Computed values

Ta at the Σ5 (210)[001] symmetric tilt grain boundary in fcc Cu, one solute atom per 0.86 nm²
functional: PBEsol
remark: only its sign in r2SCAN was checked against measurements
solute-induced change in the work of separation per solute atom in the Rice-Wang model, solute staying where cleavage leaves it (negative = embrittling): 1.70 eV

Re at the Σ13 symmetric tilt grain boundary of bcc Mo with boundary plane (510) and tilt axis [001], 1 solute atom per 0.76 nm²
functional: r²SCAN
remark: only its sign was checked against measurements
solute-induced change in the work of separation per solute atom in the Rice-Wang model, solute staying where cleavage leaves it (negative = embrittling): 0.23 eV
change in work of separation per area, solute retained at the site exposed by cleavage: 0.05 J m⁻²